First-principles data

Compound & Theory & Remark & Result \\
\hline
dissociation of adsorbed AlH(CH3)2Cl into adsorbed AlH(CH3)Cl and CH3 on the Al-terminated Al3Ti(110) surface & optB88-vdW//rev-vdW-DF2 & the same calculation in rev-vdW-DF2 missed its lab check; the saddle is mainly another motion than the bond's breaking & forward activation barrier from the adsorbed reactant 0.30 eV \\
single Ru adatom on the Mo(110) surface alloy with 25 at.% W in the outermost layer & r2SCAN+rVV10 & the added element's arrangement is assumed & shortest adatom–Mo bond length at the global-minimum site 2.37 Å; vertical distance above the outermost atom of the clean surface, at the minimum-energy site 1.79 Å; atoms-in-molecules (AIM) charge at the lowest-energy site -0.63 e; absolute Hirshfeld spin moment of the adatom at its most stable site 0.00 μB \\